Simulation summary

At the MVS level, In5NP4 (R3m, No. 160) (remark: doubtful: so small a gap may close between the k-points) shows a calculated band gap of 0.06 eV.

According to PET-OMat-S (machine-learned potential), GaInAsBi (P3m1, No. 156) has a formation energy from the elements of -0.07 eV per atom.

At the HISS level, CrAl4 (Im-3m, No. 229) shows a B0 of 104 GPa.

At the MACE-MPA-0 (machine-learned potential) level, YMn2Zn (R3m, No. 160) shows an average volume per atom of 18.0 Å3/atom.